| compound | symmetry | system | theory | remark | result |
|---|---|---|---|---|---|
| Al(CH3)2 adsorbed on Al/Sc-terminated Al3Sc(111) precovered with 2.5 Me-amd per nm² | - | 2.03 nm² cell, Me-amd: N,N'-dimethylacetamidinate | optB88-vdW//rev-vdW-DF2 | the same calculation in rev-vdW-DF2 missed its lab check on clean surfaces; the clean surface's cell may differ in width | change in adsorption energy relative to the clean surface (positive = weaker binding) -0.08 eV |
| amorphous ZrO₂ layer between (001)-oriented TiN electrodes with an additional 5.2 oxygen atoms per square nanometre | - | O atom (bonded to 1 H at 0.98 Å, 1 Ti at 2.18 Å and 2 Zr at 2.32 to 2.50 Å; bonded to the added H; 2.0 Å into the amorphous ZrO2 from the electrode's outer plane) at interstitial H (2.0 Å into the amorphous ZrO2 from the electrode's outer plane) in a stack | r2SCAN | one small model of the interface | Bader charge on O in the ground state -1.31 e; electron gain on the core-hole atom in bands within about 1 eV of the Fermi level 0.00 |
| abstraction reaction SiCl₄ + GeH₃ → SiCl₃ + GeH₃Cl in the gas phase | - | - | PBE0-D3(BJ)//ωB97X-D3(BJ) | the same calculation in ωB97M-V missed its lab check on activation energies | enthalpic barrier at 298 K from infinitely separated reactants along the doublet reaction path 63.5 kJ mol⁻¹ |
| diamond cubic silicon | Fd-3m, no. 227 | (Au_Si + Fᵢ) complex, ground-state configuration in each charge state | DD-r2SCAN | the spin is unsure | defect relaxation volume for q = 0 16.1 Å³; lowest (most negative or least positive) strain derivative of the formation energy among defect orientations, (001) biaxial tension, q = 0 -130 meV/%; max. slope of formation energy vs. (001) biaxial tensile strain across orientational variants of the defect, charge 0 -119 meV/%; rate of change of the formation energy with uniaxial-stress tensile strain along [110], q = 0, lowest value over orientations -113 meV/%; dE_f/dε for uniaxial stress ∥ [110] (ε > 0 in tension, q = 0, max. over orientations) -10 meV/% |
| 4H-silicon carbide | - | (Ti_Si + Cᵢ) complex, 4H polytype, charge -1, Cs symmetry, local vibrational mode: the 2nd highest of 3, an asymmetric Si-C-Ti stretch | RPBE at r2SCAN's lattice | may lie within the host's longitudinal optical band | harm. freq. 981 cm⁻¹ |
| amorphous ternary oxide containing gallium and zinc in a mole ratio of 1 to 2 | - | Ga atom (bonded to 4 O at 1.83 to 2.05 Å), defect-free quenched configuration #7 | r2SCAN with semicore states | such values missed their lab check; a learned potential made the glass | nuclear quadrupole coupling constant C_Q of ⁷¹Ga 28.7 MHz |
| reaction Al(hfac)* → Al* + hfac* on Al-terminated θ-CuAl2(001) precovered with 8.2 F per nm² | - | 1.83 nm² cell, hfac: hexafluoroacetylacetonate | RPBE//rev-vdW-DF2 | the surface itself rearranges; the barrier may be too high, as the path starts above the reactants' lowest state; the layer rearranges into a higher form than its reference, and a lower one may exist; may include a further rebuilding of the surface | E_a from the adsorbed reactant 2.03 eV |
| α-quartz germania | - | (F_O + Hf_Ge) complex, charge 0, spin 1/2, about C1 symmetry, nucleus: Ge with 3 O at 1.75 to 1.77 Å, with the most spin | r2SCAN on HSE06 geometries | this charge is never the stable one | atomic spin population (Voronoi partitioning) 0.451 electrons |
| single Al adatom on the Pd(100) surface | - | - | RPBE | the same calculation in r2SCAN+rVV10 missed its lab check on barriers; the program warned about an electronic state; the slab's magnetism may be an artefact | E_exch, barrier for swapping with a top-layer atom 0.368 eV |
| near-interface V_As–H defect at Al₂O₃ on the cation-terminated In₀.₅Ga₀.₅As(001) surface | - | depth 7.9 Å in In₀.₅Ga₀.₅As from interface 1, upper cation-terminated In₀.₅Ga₀.₅As(001)/Al₂O₃ interface | HISS | one site in one model; not checked against measurements | H binding energy at fixed charge state q = +1 (free-atom reference, positive = bound) 1.97 eV; H binding energy at fixed charge state q = 0 (free-atom reference, positive = bound) 2.94 eV; H BE w.r.t. isolated atom (Fermi level at In₀.₅Ga₀.₅As VB maximum, positive = bound) 2.56 eV; energy released on binding a free H atom with the Fermi level in the middle of the In₀.₅Ga₀.₅As band gap 2.39 eV; H binding energy relative to the gas-phase atom (positive when bound, electron chemical potential at the In₀.₅Ga₀.₅As CBM) 2.81 eV |
| α-cristobalite SiO2(101) with 4.9 single silanols per nm² | - | band of the rock of CH2 bonded to C and N (mixed with the rock of CH3 bonded to C; the highest in wavenumber of 3 such; 2 modes per cell) at the reacting site after the step O-H* + Hf(NEt2)4 → O-Hf(NEt2)3* + HNEt2, 1.6 nm² cell | rev-vdW-DF2 | not checked against measurements; the product may have lower forms | infrared intensity I_⊥ (per cell, field perpendicular to the surface plane) 8.8 km/mol |
| Ta4N5 | I4/m | interstitial O, under 1 bar each of H2O and H2, if no compound forms | r2SCAN | not checked against measurements | log₁₀ solubility of O (O/host atomic ratio) at 100 °C -41.6; log₁₀ solubility of O (O/host atomic ratio) at 400 °C -24.2; log₁₀ solubility of O (O/host atomic ratio) at 800 °C -16.0 |
| clean rutile TiO₂(110) | - | C atom (in C6H14N; bonded to 3 H and C; one of 4 alike) of the adsorbed product of the step SiH3(NiPr2) → SiH3* + NiPr2*, surface coverage 0.87 nm⁻² | r2SCAN ΔSCF on r2SCAN+rVV10 geometries | its lab check passed, but had no case like this; the product may have lower forms | C 1s core-level binding energy (CLBE, from the surface's pre-adsorption vacuum level, aligned to one measured peak) 289.94 eV |
| amorphous ternary oxide containing indium and zinc in a mole ratio of 1 to 5 | - | O atom (bonded to 1 In and 3 Zn; 3.10 Å from the defect) at an O vacancy holding two H (charge 0; as two H on metals; the missing O was bonded to 2 In and 2 Zn; nearest metals Zn at 2.1 Å, Zn at 2.1 Å, In at 2.2 Å, In at 2.8 Å and Zn at 3.2 Å) | r2SCAN | such values missed their lab check; a learned potential made the glass | C_Q(¹⁷O) 2.12 MHz; asymmetry η_Q of the quadrupole coupling tensor 0.12 |
| Al₃Ni₂ | P-3m1, no. 164 | O atoms randomly occupying interstitial sites, 12.0 per 100 lattice sites, begun near sites of Ni, with those atoms pushed between the sites instead | PBEsol | not fully relaxed | ΔE per interstitial when the relaxation is started instead from the site chosen by a machine-learned potential 0.79 eV; ΔE per interstitial on starting from the DFT-chosen site rather than the original one 0.58 eV |
| the gas-phase dissociative electron attachment e⁻ + TaCl3Br2 → TaCl3Br + Br⁻ | - | - | CCSD(T)//ωB97X-D3(BJ) | not checked against measurements | reaction threshold energy from thermochemistry at 0 K -0.37 eV |